Calculated properties

When chlorine replacing ruthenium at a Σ5 (210)[001] symmetrical tilt boundary in CsCl-structured RuAl (0.84 at/nm² of solute) is calculated with DFT-r2SCAN (remark: not checked against measurements), the segregation energy at the most favourable site relative to the corresponding bulk RuAl site, negative if bound is -1.38 eV.